According to RPBE, orthorhombic Ca3Ni3Cu(100) surface (space group Cmcm, orthorhombic) (slab: large) has a ΔE_CO* (RPBE) of -2.119 eV.
At the RPBE level, tetragonal Sc2Ir5AlB2 (space group P4/mbm, tetragonal) shows a ΔE_CO* (RPBE) of -1.665 eV.
At the RPBE level, tetragonal NdNi2Sn2 (space group P4/nmm, tetragonal) (remark: −1.66 eV and −1.52 eV on other faces) shows a ΔE_CO* (RPBE) of -1.85 eV.
According to RPBE, the (10-10) surface of LaRh2Al3 (space group P6/mmm) has a ΔE_CO* (RPBE) of -1.12 eV.
At the RPBE level, tetragonal Ti2Ru(001) surface (space group I4/mmm, tetragonal) shows a ΔE_CO* (RPBE) of -3.272 eV.
According to RPBE, the (10-14) surface of SrHfAs2 (space group R-3m) has a ΔE_CO* (RPBE) of -0.67 eV.
At the RPBE level, the (110) surface of ZrCu2Cd (space group Fm-3m) shows a ΔE_CO* (RPBE) of -1.86 eV.
According to RPBE, hexagonal YMgPd (space group P-62m, hexagonal) (remark: −1.17 eV on another face) has a ΔE_CO* (RPBE) of -1.94 eV.
At the RPBE level, rhombohedral CsMo6Te7(10-11) surface (space group R-3, rhombohedral) (remark: relaxed again to a volume 11% larger than its try's) shows a ΔE_CO* (RPBE) of -1.15 eV.
According to RPBE, the (10-11) surface of Pd3AuGa4 (space group R3) (slab: large) has a ΔE_CO* (RPBE) of -0.76 eV.
According to RPBE, L12 ZrIr3(111) surface has a ΔE_CO* (RPBE) of -2.125 eV.
At the RPBE level, orthorhombic TmAuAl2(010) surface (space group Cmcm, orthorhombic) shows a ΔE_CO* (RPBE) of -1.15 eV.